First-principles data

Task: estimate the HSE12s result for ordered Ta0.5Nb0.5P (No. 25) (+1.5% biaxial strain in the (010) plane, other dimensions held).
Answer: DOS within ~0.2 eV of EF 0.082 states/eV per atom, ΔE vs. the undeformed cell 10.34 meV atom⁻¹ and avg. in-plane stress (+ = tension) 6.860 GPa

Q: What does hybrid DFT (HSE06) give for Mo7Nb (No. 65)?
A: The DOS within ~0.2 eV of EF is 0.446 states/eV per atom.

Q: What does MS2 give for WTiGeSi3 (No. 5)?
A: The DOS within ~0.2 eV of EF is 0.320 states/eV per atom.

Q: What does SCAN+rVV10 give for Ni2ScP2 (No. 164)?
A: The DOS within ~0.2 eV of EF is 0.788 states/eV per atom.

Q: What does optB88-vdW give for ordered Mg3In0.5Al0.5 (No. 123) (remark: doubtful: the k-mesh, or the interpolation on it, may be too coarse)?
A: The DOS within ~0.2 eV of EF is 0.398 states/eV per atom.

Q: What does DFT-PBEsol give for In3NPAs (No. 156) (at 1 GPa)?
A: The DOS within ~0.2 eV of EF is 0.121 states/eV per atom.

Q: What does HISS give for CuTe2S (No. 8) (on the lattice of AgTe2S)?
A: The DOS within ~0.2 eV of EF is 0.236 states/eV per atom and the ⟨vF⟩ is 5.628 10⁵ m/s.

Q: What does hybrid DFT (HSE06) give for WTi4C4 (No. 87)?
A: The DOS within ~0.2 eV of EF is 0.323 states/eV per atom.

Task: estimate the HSE12s result for NiAlGa (Amm2) (on the lattice of NiZnGa) (remark: doubtful: the k-mesh, or the interpolation on it, may be too coarse).
Answer: DOS within ~0.2 eV of EF 0.322 states/eV per atom

Q: What does hybrid DFT (HSE06) give for IrRu2Sc3 (No. 123)?
A: The DOS within ~0.2 eV of EF is 0.414 states/eV per atom.

Q: What does DFT (r2SCAN) give for Al2In2PSb3 (No. 156) (on the lattice of In2Al2PAs3)?
A: The DOS within ~0.2 eV of EF is 0.093 states/eV per atom.

Q: What does DFT (r2SCAN) give for Zn4AuPd3 (No. 123)?
A: The DOS within ~0.2 eV of EF is 0.241 states/eV per atom.

Q: What does LAK give for Co2HfGa (P4/mmm) (-3% biaxial strain in the (001) plane)?
A: The DOS within ~0.2 eV of EF is 0.455 states/eV per atom and the ⟨vF⟩ is 3.957 10⁵ m/s.

Q: What does AM05 give for AuRhMg4 (No. 123)?
A: The DOS within ~0.2 eV of EF is 0.264 states/eV per atom.

Task: estimate the PBEsol+SOC result for L21 SnPd2Y (at 10 GPa).
Answer: DOS within ~0.2 eV of EF 0.501 states/eV per atom and ⟨vF⟩ 4.951 10⁵ m/s

Q: What does DFT-PBEsol give for A15 AuZr3?
A: The DOS within ~0.2 eV of EF is 1.073 states/eV per atom, the G_VRH is 59.74 GPa, the aggregate Young's modulus Y (VRH) is 155.4 GPa, the C11 is 241.9 GPa, the C12 is 73.49 GPa and the C44 is 47.35 GPa.